With r²SCAN+rVV10, we obtain for Ba3Pb6Te2Se7 (P-31m) a calculated band gap Eg of 1.43 eV.

With RPBE, we obtain for LaPd6Sn(201) (P4/mmm) a RPBE E_ads(CO2, molecular) of -0.73 eV.

Calculations on the O(N) defect in HfSi5N8 (C2/m) with the study of a defect in HSE06 (with r²SCAN's lattice and size correction) yield a donor ionisation energy EC − ED calculated with HSE06 of 0.88 eV, an acceptor transition level of the defect above the valence band maximum (HSE06) of 3.33 eV and a min(ET − EV, EC − ET) for the deepest defect level in HSE06 of 0.88 eV.

Calculations on LaCuTeSe (P21/c) with r²SCAN+rVV10 yield a shear modulus G of 32 GPa and a modulus of elasticity of 82 GPa.